Formula, Symmetry, System, Theory, Remark, Result, observed
GeAs2Te4, R-3m, -, r2SCAN+rVV10, -, mass per unit volume 6.32 g/cm3; energy relative to the most stable decomposition products 22 meV atom⁻¹; atomization energy per atom 2.89 eV/atom, "density = 6.26 g/cm³ (trigonal, X-ray density)"
Al2S3, Cc, (130) surface, r2SCAN, -, surface formation energy 0.60 J/m2, -
monoclinic LiMgInSe₃, No. 8, -, r2SCAN+rVV10, -, V/N 25.9 Å^3/atom, -
Ca3MgO4, Cmmm, -, r2SCAN, -, clamped-ion dielectric permittivity ε(∞) 3.48; frequency of the lowest Γ-point optical mode 135 cm⁻¹; ω_max(Γ) with LO–TO splitting 608 cm⁻¹, -
Ti2Fe3Ir, P63/mmc, -, r2SCAN, -, ΔEf -0.35 eV/atom, -
cubic Ca₆Sn₂O, No. 225, -, r2SCAN, -, mass per unit volume 3.45 g/cm3; energy relative to the most stable decomposition products 30 meV atom⁻¹; atomization energy per atom 3.66 eV/atom, -
rhombohedral Sc₈ZrN₆(21̄1̄3) surface, No. 148, -, r2SCAN, -, surface formation energy 1.68 J/m2, -
triclinic stannous sulfate, No. 2, -, HSE06, -, calculated energy band gap 4.47 eV, -
Cu7Ge, Fm-3m, interstitial Cl, r2SCAN, sensitive to the k-mesh, binding energy of an extra chlorine atom to the host lattice -3.47 eV, -
Sr2PdO3, Immm, -, r2SCAN+rVV10, -, modulus of rigidity (G) 66 GPa; E-modulus 165 GPa, -
rhombohedral NiSi₁₆N₃₁, No. 146, -, PBE0, -, ΔEf -0.43 eV/atom, -
LiCeCu2P2, P-3m1, (0001) surface, r2SCAN, -, r2SCAN molecular adsorption energy of NH₃ -0.71 eV, -
tetragonal Mg₅TeSe₄, No. 119, -, r2SCAN, -, incompressibility 47 GPa, -
antiperovskite Sc₃SnC(110) surface, -, -, r2SCAN, -, workfunction 2.63 eV, -
rhombohedral uranium nitride, No. 166, -, r2SCAN, -, ΔEf -1.52 eV/atom, "UN (Fm-3m): formation enthalpy = -70.6 kcal/mol, or -1.53 eV/atom (298 K)"
α-Ti, P63/mmc, dilute Hf solute, r2SCAN, -, solution energy of Hf on the Ti site 0.16 eV; solution energy of Hf on the Ti site at saturation 0.21 eV; ΔV per Hf-for-Ti substitution 5.2 Å³, -
HfPt3, Pmmn, -, r2SCAN, -, mass per unit volume 19.57 g/cm3; energy relative to the most stable decomposition products 86 meV atom⁻¹; atomization energy per atom 6.92 eV/atom; density of states at the Fermi energy 0.30 per eV per atom, -
cubic Ir₇Al, No. 225, -, r2SCAN, -, incompressibility 344 GPa, -
monoclinic CaAgZn, No. 12, -, r2SCAN+rVV10, -, V/N 21.4 Å^3/atom, -
YTe2, P4/nmm, -, r2SCAN+rVV10, -, magnetization M 0.00 μB/atom, -
tetragonal Ba₂MnGe₂OS₆, No. 113, -, r2SCAN, -, highest magnetic moment on any atom 4.21 Bohr magnetons; magnetization 0.00 T; energy by which FM order is favored over the best competing order -10.6 meV per magnetic atom, -
rhombohedral Sc₃TiN₄, No. 166, -, r2SCAN, -, V/N 10.8 Å^3/atom, -
rhombohedral Zn₄SeS₃(112̄0) surface, No. 160, -, r2SCAN, -, surface formation energy 0.49 J/m2, -
tetragonal SrCuSeF, No. 129, -, r2SCAN, no self-trapped carrier was found, EST(h⁺) 0.00 eV, -